Simulation summary

formula	system	theory	remark	result
Ru(CH<sub>2</sub>CHCHCH<sub>2</sub>)* + O* → Ru* + CH<sub>2</sub>CHCHCH<sub>2</sub>O* on Ru(10-11)	-	RPBE//rev-vdW-DF2	this method puts whole depositions too far uphill	energy change of the surface reaction, each species adsorbed on its own 0.89 eV
bare W(110)	reaction [S]* + HfCpCl3 → Cl* + [S]Hf(C5H5)Cl2* (HfCpCl3 = trichloro(cyclopentadienyl)hafnium) at a full inhibitor layer of butanethiol (bound by BuSH → C4H9* + S* + ½ H2; 2.7 per nm²), 1.48 nm² cell	optB88-vdW//r²SCAN+rVV10	not checked against measurements	ΔE, separated reactants → adsorbed products -0.50 eV
bare a-Al<sub>2</sub>O<sub>3</sub>	reaction MoCl5 → MoCl4* + Cl* at a full inhibitor layer of (dimethylamino)trimethylsilane (bound by SiMe3(NMe2) → SiC4H12N* + CH3*; 0.9 per nm²), 1.11 nm² cell	optB88-vdW//r²SCAN+rVV10	not checked against measurements; one patch of a glass that a learned potential made	ΔE, separated reactants → adsorbed products -1.54 eV
bare Mo(110)	reaction Mo(CO)6 → Mo(CO)5* + CO* at a full inhibitor layer of (dimethylamino)trimethylsilane (bound by SiMe3(NMe2) → SiC5H14N* + ½ H2; 2.0 per nm²), less one molecule per cell,, 1.54 nm² cell	r²SCAN+rVV10	not checked against measurements	ΔE, separated reactants → adsorbed products -6.07 eV